First-principles data

Experimentally, La2O3 (Ia-3) has a density of 5.898 g/cm³ (cubic). Experimentally, La2O3 (P-3m1) has a cohesive energy of 7.04 eV per atom. cubic La2O3 in Ia-3 was studied in r2SCAN+rVV10, where its density equals 5.93 g/cm³ and its cohesive energy equals 7.12 eV/atom.

Within r2SCANh, Sr8Pt8Te7SeO48 in P312 is found to have a theoretical band gap of 3.66 eV.

Within HSE06 hybrid DFT, Sc3Ga5O12 in Cm is found to have a theoretical least direct gap of 4.87 eV and a theoretical band gap with spin-orbit coupling of 4.86 eV.

chalcopyrite cadmium tin diphosphide was studied in the study of doping limits (r2SCAN, against HSE06's band edges), where its n-type doping limit below the conduction-band bottom equals -0.38 eV, its p-type doping limit above the valence-band top equals 0.15 eV and its lower doping limit equals -0.38 eV.

Within r2SCAN+U, PrY15Mo16O48 in Cm is found to have an energy of formation of -2.96 eV/atom.

Within r2SCAN+rVV10, Ce4Te3S4 in C2/m is found to have a mean surface energy of the equilibrium shape of 0.546 J/m² and a formation energy of a 5 nm particle of -1.843 eV per atom.

Within r2SCAN meta-GGA, Cu4SnP10 in R3m is found to have a net moment of 0.00 μB/atom.

Within r2SCAN meta-GGA, a (01-15)-oriented surface of Nd2Ga2Te in R-3m is found to have a surface energy of 0.81 J/m2.

Within BEEF-vdW, Zr2Co2Zn in Immm is found to have an energy of formation of -0.32 eV/atom.

Ag2ZnSiO4 in Pc was studied in r2SCAN, without spin-orbit coupling, over all directions, where its mean electron mass equals 0.36 m_e.

Within r2SCAN meta-GGA, SrMg(CO3)2 in R-3 is found to have a density of 3.36 g/cm³, an energy above competing phases of 10 meV/atom and a cohesive energy of 5.91 eV/atom.

Within r2SCAN meta-GGA, CeCu4Ga in Cmmm is found to have an energy of formation of -0.26 eV/atom.

barium metatantalate (BaTa2O6) in Pbam was studied in r2SCAN, without spin-orbit coupling, over all directions, where its mean electron mass equals 1.71 m_e.

Within r2SCAN (on a learned potential's structures, which DFT didn't relax again where its forces were small, with any size correction from that potential's own relaxations), Gd3GaO6 in Cmc21 (remark: here with no correction for the supercell's size) is found to have a migration barrier for O by vacancies along the easiest path of 0.78 eV.

Within r2SCAN meta-GGA, SrNiSi3 in I4mm is found to have an energy of formation of -0.45 eV/atom.

Within r2SCAN+rVV10, Hf3InN in Cmcm is found to have a net moment of 0.00 μB/atom.

Cu3Pb in P63/mmc was studied in r2SCAN meta-GGA, where its volume equals 15.3 Å³/atom.

CaPb(BO3)2 in R-3 (NM calculation) was studied in r2SCAN meta-GGA, where its density equals 5.20 g/cm³ and its cohesive energy equals 5.76 eV/atom.

Li6Zn3(BO3)4 in P-1 was studied in r2SCAN meta-GGA, where its density equals 3.16 g/cm³, its energy above competing phases equals -9 meV/atom and its cohesive energy equals 5.22 eV/atom.

HfNiBi in F-43m was studied in r2SCAN meta-GGA, where its energy of formation equals -0.23 eV/atom.

LiNbO3-type zinc metatitanate in R3c was studied in HSE06 hybrid DFT, where its least vertical distance from the electrons' band to the next, near its edge, in HSE06, up to 5 eV equals 0.00 eV.

A (33-1)-oriented surface of Zn2AlO2N in Cc was studied in r2SCAN meta-GGA, where its surface energy equals 1.69 J/m2.

Within r2SCAN, against HSE06's band edges, a manganese substitutional on bismuth (MnBi) in Bi14O20(SO4) in Cm is found to have a defect's donor level, below the conduction-band bottom of 2.06 eV, a defect's acceptor level, above the valence-band top of 2.39 eV and a defect's deepest level, from the nearer band edge of 1.87 eV.

Within r2SCAN meta-GGA, the (112) surface of Pd2Bi in I4/mmm is found to have a work function of 4.24 eV.

Within HSE06+D3, SbSe2 in C2/m is found to have a volume of 25.1 Å³/atom.

Tb3NbO7 in Cmcm was studied in HSE06 hybrid DFT (remark: 4f levels left out), where its theoretical band gap equals 4.27 eV.

In experiments on La2Sn2O7 (Fd-3m), the band gap is 4.3 eV (pyrochlore) and the band gap is 4.5 eV (pyrochlore). Within HSE06 hybrid DFT, pyrochlore lanthanum stannate is found to have a theoretical least direct gap of 4.39 eV and a theoretical band gap with spin-orbit coupling of 4.37 eV.

Mg26NiSe27 in Fm-3m was studied in B3LYP, where its density equals 4.14 g/cm³ and its energy above competing phases equals 128 meV/atom.

Within r2SCAN+rVV10, La6Ir2O in P21/c is found to have a theoretical band gap of 0.00 eV.

Within r2SCAN meta-GGA, the (10-10) surface of SrAl2O4 in P63 (remark: a learned potential puts a cut that couldn't be used 0.19 J/m² lower) is found to have a semilocal ionisation energy of 6.47 eV and a semilocal electron affinity of 1.67 eV.

GdCo2Si2 in I4/mmm was studied in r2SCAN meta-GGA, where its spin polarisation of the current, negative for the minority spin equals 0.00 %, its lowest plasma frequency of any direction equals 3.10 eV, its highest plasma frequency of any direction equals 3.17 eV, its resistivity times mean free path equals 20.1 10⁻¹⁶ Ω m², its resistivity times mean free path, along the best axis equals 19.2 10⁻¹⁶ Ω m² and its resistivity times mean free path, along the worst axis equals 22.4 10⁻¹⁶ Ω m².

Within r2SCAN+rVV10, KCuSe in P63/mmc is found to have a theoretical least direct gap of 0.64 eV.